Simulation summary

crystal; space group; theory; γ_surf [J m-2]
BaAu2Bi2(102) surface; P21/m, #11; r2SCAN+rVV10; 0.68